a free-standing (110) film of 8 cation layers cut from polar orthorhombic (Pca21) Hf0.5Zr0.5O2, polar axis c, Hf and Zr in alternate planes, at +1.5% biaxial strain, bare | r2SCAN+rVV10 (remark: not checked against measurements) | surface energy σ (mean of both faces, relative to the equally strained crystal) 1.9 J m⁻² | E − E_bulk(monoclinic P21/c, unstrained) 615.3 meV per cation | E_bulk(parent crystal, same strain) − E_bulk(monoclinic P21/c, unstrained) 59.5 meV per cation | magnitude of the vacuum potential step across the slab 0.00 eV
unsupported 5-cation-layer HfO2 (112) slab cleaved from the tetragonal P42/nmc phase, pristine surface, fixed symmetry, indexed using lattice parameters 3.6, 3.6 and 5.2 Å | r2SCAN on r2SCAN+rVV10 geometries (remark: not checked against measurements; keeps its phase only while its symmetry is held) | surface energy σ (mean of both faces) 1.9 J m⁻² | energy above the bulk monoclinic (P21/c) polymorph 1010.8 meV per cation | magnitude of the vacuum potential step across the slab 0.00 eV
orthorhombic nickel monosilicide(111) surface (space group Pnma), outer planes as cut: Si/Ni/Ni/Si at depths of 0.0/0.7/1.0/1.7 Å, axes: 5.2 × 3.4 × 5.6 Å | r2SCAN+rVV10//rev-vdW-DF2 (remark: not checked against measurements; the surface reconstructs far from this termination) | surface energy σ 2.2 J m⁻²
substrate-free ZrO2 film 6 cation layers thick, cut parallel to the (001) plane of the monoclinic P21/c crystal, 2 N substituted for 3 O, 1× per 27 Å² surface cell on each side | HSE06 on r2SCAN+rVV10 geometries (remark: not checked against measurements) | surface energy σ (mean of both faces, relative to the crystal and free NH3 and H2O at 0 K) 4.4 J m⁻² | E_rel w.r.t. bulk monoclinic P21/c, NH3(g) and H2O(g) at 0 K 1241.3 meV per cation | substitution energy relative to the bare film per 3 O replaced with 2 N, with NH3 as reactant and H2O as product (negative if favourable) 4.975 eV | magnitude of the vacuum potential step across the slab 0.00 eV | change in ionization potential relative to the bare film (from the bulk VBM, averaged over both surfaces) 0.29 eV